Mn1 P1 Ta4 [P4/mcc] by HSE06 (remark: doubtful: it includes the strain energy of another functional's geometry) → formation energy -0.10 eV per atom